Computed values

crystal & symmetry & system & functional & result & observed \\
\hline
PtNi$_3$ & C2/c & - & DFT-LDA & magnetic moment 0.57 Bohr magnetons per atom & Ni0.75Pt0.25 (alloy): saturation moment per atom = 0.44 μB \\
TiVTe$_4$ & P2/m & - & r2SCAN+D3(BJ) & enthalpy of formation -0.63 eV atom⁻¹ & - \\
ZrSn$_3$S$_8$ & R-3m & - & GGA-PBEsol & enthalpy of formation -0.66 eV atom⁻¹ & - \\
MgZnSe$_2$ (11-20) & P3m1 & 8.2 Å film & GGA-PBE & EA 3.57 eV & - \\
In$_6$Se$_5$S & Cm & - & PBE+D3(BJ) & cell length a 16.65 Å; lattice constant b 4.001 Å; c 12.38 Å; crystallographic density D$_x$ 5.409 g/cm3; average nearest-neighbor distance 2.624 Å; conventional unit cell angle β 123.8 deg & - \\
GeSi$_2$N$_4$ (010) & P2$_1$/m & 7.5 Å film & GLLB-SC & calculated E$_g$^dir 2.416 eV & - \\
CeLaTe6 & Amm2 & - & PBE+D3(BJ) & cell length a 4.367 Å; lattice constant b 4.356 Å; c 25.46 Å; crystallographic density D$_x$ 7.164 g/cm3; average nearest-neighbor distance 3.152 Å; mean interlayer spacing ⟨d⟩ 12.73 Å & - \\
SiO$_2$ & P1 & Si-site Sb (site 3 of 4), 1 in 8 & revPBE & net magnetic moment of the simulation cell (spin only) 1 μ_B; highest spin magnetic moment among all atomic sites 0.364 μ_B & - \\
Ta$_4$NbVN$_6$ & P3 & - & BLYP & enthalpy of formation -1.30 eV atom⁻¹ & - \\
B20 CoSi & P213 & Pt substituting for Co, 1 in 16 & GGA-PBE & cell length a 4.461 Å; ⟨d$_{NN}$⟩ (dopant site, 13-fold coordination) 2.616 Å; relative change in volume per atom 2.109 % & - \\
Cu$_2$InAlO$_4$ & C2/m & - & GGA-PBEsol & enthalpy of formation -1.62 eV atom⁻¹ & - \\
MgCd2C3N6 & C2/m & (010) surface, 5.2 Å film & r²SCAN & surface energy σ 0.63 J/m2 & - \\